{"formula": "lithium telluride (Li3Te2)", "sg": "P-3m1, No. 164", "xc": "PBEsol+D3(BJ)", "DOS near EF (about ±0.2 eV) [states/eV per atom]": 0.486}
{"formula": "intermetallic Pt2CuAl", "sg": "I4/mmm, No. 139", "xc": "SCAN", "DOS near EF (about ±0.2 eV) [states/eV per atom]": 0.237, "average vF [10⁵ m/s]": 10.12}
{"formula": "intermetallic V4Ta", "sg": "R-3m, No. 166", "xc": "r2SCAN+SOC", "DOS near EF (about ±0.2 eV) [states/eV per atom]": 1.554}
{"formula": "intermetallic MgZr2Rh", "sg": "P4mm, No. 99", "case": "under 4.5 GPa pressure", "xc": "DFT (PBEsol)", "DOS near EF (about ±0.2 eV) [states/eV per atom]": 0.471, "average vF [10⁵ m/s]": 4.156}
{"formula": "niobium carbide (Nb2C)", "sg": "P-3m1, No. 164", "xc": "OFR2", "DOS near EF (about ±0.2 eV) [states/eV per atom]": 0.389}
{"formula": "intermetallic AgCu2Sn2", "sg": "P-6m2, No. 187", "xc": "r2SCAN+rVV10", "DOS near EF (about ±0.2 eV) [states/eV per atom]": 0.346}
{"formula": "Pb5C4Ge", "sg": "Cm", "xc": "WC", "DOS near EF (about ±0.2 eV) [states/eV per atom]": 0.107}
{"formula": "intermetallic ZrV5W2", "sg": "I4/mmm, No. 139", "xc": "DFT (PBEsol)", "DOS near EF (about ±0.2 eV) [states/eV per atom]": 1.527, "shear modulus (VRH average) [GPa]": 41.95, "Young's modulus (Voigt–Reuss–Hill average) [GPa]": 117.8, "c11 [GPa]": 303.3, "c12 [GPa]": 150.1, "c13 [GPa]": 155.5}